Simulation summary

Ga2AlN3 [No. 156], ordered P3m1 structure with 17% unlike-atom pairs / PET-MAD-S 1.6 (machine-learned potential) / relative energy vs. P63mc ordering: 0.372 meV/atom